Pr5GeSi2(110) slab (space group I4/mcm, tetragonal), top layer 2 Pr, then Pr2Ge2 / DFT (r2SCAN) / work function φ 2.84 eV